First-principles data

| Crystal | System | Theory | Remark | Result |
|---|---|---|---|---|
| homogeneous gas reaction in which RuF5 and SiH2Cl2 swap ligands to yield RuClF4 and SiH2ClF | - | transition-state theory with Eckart tunneling on PW6B95-D3(BJ)//ωB97X-D3(BJ) | not checked against measurements; overstated, as the saddle lies below the reactants | log10 of the rate constant in cm³ molecule⁻¹ s⁻¹ (100 °C, high-pressure limit) -9.6; log10 of the rate constant in cm³ molecule⁻¹ s⁻¹ (200 °C, high-pressure limit) -9.7; log10 of the rate constant in cm³ molecule⁻¹ s⁻¹ (300 °C, high-pressure limit) -10.2; log10 of the rate constant in cm³ molecule⁻¹ s⁻¹ (400 °C, high-pressure limit) -10.8 |
| gas-phase reaction HfI4 + Si(NH2)(OSiH3)3 → Hf(NHSi(OSiH3)3)I3 + HI | second reactant: a molecular model of an amino group on oxide; surface modeled: silicon oxynitride | transition-state theory with Eckart tunneling on r2SCAN-D4//ωB97X-D3(BJ) | not checked against measurements; the pair has a much lower bound form, so the molecule may stay on the site instead; another of the model's groups binds in the highest saddle, which may lie too low | log10 of the rate constant in cm³ molecule⁻¹ s⁻¹ (100 °C, high-pressure limit) -22.0; log10 of the rate constant in cm³ molecule⁻¹ s⁻¹ (200 °C, high-pressure limit) -21.0; log10 of the rate constant in cm³ molecule⁻¹ s⁻¹ (300 °C, high-pressure limit) -20.3; log10 of the rate constant in cm³ molecule⁻¹ s⁻¹ (400 °C, high-pressure limit) -19.8 |
| the gas-phase reaction HfCp2Cl2 + Si(OH)(NH2)3 → Hf(OSi(NH2)3)Cp2Cl + HCl | second reactant: a molecular model of a silanol on nitride; surface modeled: silicon nitride | transition-state theory with Eckart tunneling on PW6B95-D3(BJ)//ωB97X-D3(BJ) | not checked against measurements; overstated, as the saddle lies below the reactants | log10 of the rate constant in cm³ molecule⁻¹ s⁻¹ (100 °C, high-pressure limit) -15.9; log10 of the rate constant in cm³ molecule⁻¹ s⁻¹ (200 °C, high-pressure limit) -16.0; log10 of the rate constant in cm³ molecule⁻¹ s⁻¹ (300 °C, high-pressure limit) -16.1; log10 of the rate constant in cm³ molecule⁻¹ s⁻¹ (400 °C, high-pressure limit) -16.2 |
| gas-phase abstraction Ru(EtCp)2 + CH3 → Ru(cyclo[C(CH2CH2)CHCHCHCH])(EtCp) + CH4 | - | transition-state theory with Eckart tunneling on PW6B95-D3(BJ)//ωB97X-D3(BJ) | not checked against measurements | log10 of the rate constant in cm³ molecule⁻¹ s⁻¹ (100 °C, high-pressure limit) -18.4; log10 of the rate constant in cm³ molecule⁻¹ s⁻¹ (200 °C, high-pressure limit) -17.5; log10 of the rate constant in cm³ molecule⁻¹ s⁻¹ (300 °C, high-pressure limit) -16.7; log10 of the rate constant in cm³ molecule⁻¹ s⁻¹ (400 °C, high-pressure limit) -16.2 |
| gas-phase reaction CH3CH2OH + SiCl(OSiH3)3 → HCl + Si(OSiH3)3(OCH2CH3) | second reactant: a molecular model of a chloride; surface modeled: silica | transition-state theory with Eckart tunneling on PW6B95-D3(BJ)//ωB97X-D3(BJ) | not checked against measurements | log10 of the rate constant in cm³ molecule⁻¹ s⁻¹ (100 °C, high-pressure limit) -23.6; log10 of the rate constant in cm³ molecule⁻¹ s⁻¹ (200 °C, high-pressure limit) -22.2; log10 of the rate constant in cm³ molecule⁻¹ s⁻¹ (300 °C, high-pressure limit) -21.2; log10 of the rate constant in cm³ molecule⁻¹ s⁻¹ (400 °C, high-pressure limit) -20.4 |
| gas-phase ligand exchange Rh(acac)(cod) + Si2H6 → RhH(cod) + CH3C(O)CHC(CH3)OSiH2SiH3 | acac: acetylacetonate, cod: 1,5-cyclooctadiene | transition-state theory with Eckart tunneling on r2SCAN-D4//ωB97X-D3(BJ) | not checked against measurements | log10 of the rate constant in cm³ molecule⁻¹ s⁻¹ (100 °C, high-pressure limit) -29.9; log10 of the rate constant in cm³ molecule⁻¹ s⁻¹ (200 °C, high-pressure limit) -25.1; log10 of the rate constant in cm³ molecule⁻¹ s⁻¹ (300 °C, high-pressure limit) -22.3; log10 of the rate constant in cm³ molecule⁻¹ s⁻¹ (400 °C, high-pressure limit) -20.9 |
| GeH4 + CH3OH → GeH3OCH3 + H2 (gas-phase protonolysis) | - | transition-state theory with Eckart tunneling on CCSD(T)//ωB97X-D3(BJ) | the same calculation in ωB97M-V missed its lab check on rates; its basis overbinds saddles with such heavy atoms, so the barrier is probably too low | log10 of the rate constant in cm³ molecule⁻¹ s⁻¹ (100 °C, high-pressure limit) -38.0; log10 of the rate constant in cm³ molecule⁻¹ s⁻¹ (200 °C, high-pressure limit) -32.7; log10 of the rate constant in cm³ molecule⁻¹ s⁻¹ (300 °C, high-pressure limit) -29.1; log10 of the rate constant in cm³ molecule⁻¹ s⁻¹ (400 °C, high-pressure limit) -26.6 |
| SiF4 + SiCl2 → SiCl2FSiF3 (insertion, gas phase) | - | transition-state theory with Eckart tunneling on PW6B95-D3(BJ)//ωB97X-D3(BJ) | the same calculation in ωB97M-V missed its lab check on rates; may be far slower at low pressure | log10 of the rate constant in cm³ molecule⁻¹ s⁻¹ (100 °C, high-pressure limit) -24.0; log10 of the rate constant in cm³ molecule⁻¹ s⁻¹ (200 °C, high-pressure limit) -21.9; log10 of the rate constant in cm³ molecule⁻¹ s⁻¹ (300 °C, high-pressure limit) -20.5; log10 of the rate constant in cm³ molecule⁻¹ s⁻¹ (400 °C, high-pressure limit) -19.5 |
| homogeneous gas reaction in which HfI4 and SiH2Cl2 swap ligands to yield HfClI3 and SiH2ClI | - | transition-state theory with Eckart tunneling on PW6B95-D3(BJ)//ωB97X-D3(BJ) | not checked against measurements | log10 of the rate constant in cm³ molecule⁻¹ s⁻¹ (100 °C, high-pressure limit) -24.6; log10 of the rate constant in cm³ molecule⁻¹ s⁻¹ (200 °C, high-pressure limit) -22.5; log10 of the rate constant in cm³ molecule⁻¹ s⁻¹ (300 °C, high-pressure limit) -21.0; log10 of the rate constant in cm³ molecule⁻¹ s⁻¹ (400 °C, high-pressure limit) -20.0 |
| In(CH3)3 + HCOOH → In(HCOO)(CH3)2 + CH4 (gas-phase protonolysis) | - | transition-state theory with Eckart tunneling on ωB97M-V//ωB97X-D3(BJ) | this method missed its lab check on rates; overstated, as the saddle lies below the reactants | log10 of the rate constant in cm³ molecule⁻¹ s⁻¹ (100 °C, high-pressure limit) -11.8; log10 of the rate constant in cm³ molecule⁻¹ s⁻¹ (200 °C, high-pressure limit) -12.4; log10 of the rate constant in cm³ molecule⁻¹ s⁻¹ (300 °C, high-pressure limit) -12.8; log10 of the rate constant in cm³ molecule⁻¹ s⁻¹ (400 °C, high-pressure limit) -13.0 |
| the gas-phase protolysis Al(CH3)3 + HN(CH3)2 → Al(N(CH3)2)(CH3)2 + CH4 | - | transition-state theory with Eckart tunneling on CCSD(T)//ωB97X-D3(BJ) | the same calculation in ωB97M-V missed its lab check on rates | log10 of the rate constant in cm³ molecule⁻¹ s⁻¹ (100 °C, high-pressure limit) -16.3; log10 of the rate constant in cm³ molecule⁻¹ s⁻¹ (200 °C, high-pressure limit) -15.9; log10 of the rate constant in cm³ molecule⁻¹ s⁻¹ (300 °C, high-pressure limit) -15.6; log10 of the rate constant in cm³ molecule⁻¹ s⁻¹ (400 °C, high-pressure limit) -15.4 |
| SiH(CH3)3 + HI → SiHI(CH3)2 + CH4 (gas-phase protonolysis) | - | transition-state theory with Eckart tunneling on CCSD(T)//ωB97X-D3(BJ) | the same calculation in ωB97M-V missed its lab check on rates; its basis overbinds saddles with such heavy atoms, so the barrier is probably too low | log10 of the rate constant in cm³ molecule⁻¹ s⁻¹ (100 °C, high-pressure limit) -33.7; log10 of the rate constant in cm³ molecule⁻¹ s⁻¹ (200 °C, high-pressure limit) -29.4; log10 of the rate constant in cm³ molecule⁻¹ s⁻¹ (300 °C, high-pressure limit) -26.5; log10 of the rate constant in cm³ molecule⁻¹ s⁻¹ (400 °C, high-pressure limit) -24.5 |
| gas-phase oxidative addition of HCl to Pt(PF3)3 to form PtHCl(PF3)3 | - | transition-state theory with Eckart tunneling on ωB97M-V//ωB97X-D3(BJ) | this method missed its lab check on rates; may be far slower at low pressure | log10 of the rate constant in cm³ molecule⁻¹ s⁻¹ (100 °C, high-pressure limit) -21.2; log10 of the rate constant in cm³ molecule⁻¹ s⁻¹ (200 °C, high-pressure limit) -19.6; log10 of the rate constant in cm³ molecule⁻¹ s⁻¹ (300 °C, high-pressure limit) -18.5; log10 of the rate constant in cm³ molecule⁻¹ s⁻¹ (400 °C, high-pressure limit) -17.7 |
| gas-phase oxidative addition of HCl to Pt(CH3)2(CO)2 to form PtH(CH3)2Cl(CO)2 | - | transition-state theory with Eckart tunneling on CCSD(T)//ωB97X-D3(BJ) | the same calculation in ωB97M-V missed its lab check on rates; may be far slower at low pressure; its basis overbinds saddles with such heavy atoms, so the barrier is probably too low | log10 of the rate constant in cm³ molecule⁻¹ s⁻¹ (100 °C, high-pressure limit) -36.2; log10 of the rate constant in cm³ molecule⁻¹ s⁻¹ (200 °C, high-pressure limit) -31.3; log10 of the rate constant in cm³ molecule⁻¹ s⁻¹ (300 °C, high-pressure limit) -28.1; log10 of the rate constant in cm³ molecule⁻¹ s⁻¹ (400 °C, high-pressure limit) -25.9 |
| homogeneous gas reaction in which SiH2Cl2 and Zn(C2H5)2 swap ligands to yield SiH2ClCH2CH3 and Zn(C2H5)Cl | - | transition-state theory with Eckart tunneling on PBE0-D3(BJ)//ωB97X-D3(BJ) | not checked against measurements | log10 of the rate constant in cm³ molecule⁻¹ s⁻¹ (100 °C, high-pressure limit) -25.6; log10 of the rate constant in cm³ molecule⁻¹ s⁻¹ (200 °C, high-pressure limit) -23.4; log10 of the rate constant in cm³ molecule⁻¹ s⁻¹ (300 °C, high-pressure limit) -22.0; log10 of the rate constant in cm³ molecule⁻¹ s⁻¹ (400 °C, high-pressure limit) -20.9 |
| gas-phase oxidative addition CoCp(CO) + H2O → CoHCp(OH)(CO) | - | transition-state theory with Eckart tunneling on PBE0-D3(BJ)//ωB97X-D3(BJ) | the same calculation in ωB97M-V missed its lab check on rates; needs a change of spin, so may be far slower; may be far slower at low pressure | log10 of the rate constant in cm³ molecule⁻¹ s⁻¹ (100 °C, singlet path, high-pressure limit) -30.3; log10 of the rate constant in cm³ molecule⁻¹ s⁻¹ (200 °C, singlet path, high-pressure limit) -26.9; log10 of the rate constant in cm³ molecule⁻¹ s⁻¹ (300 °C, singlet path, high-pressure limit) -24.7; log10 of the rate constant in cm³ molecule⁻¹ s⁻¹ (400 °C, singlet path, high-pressure limit) -23.1 |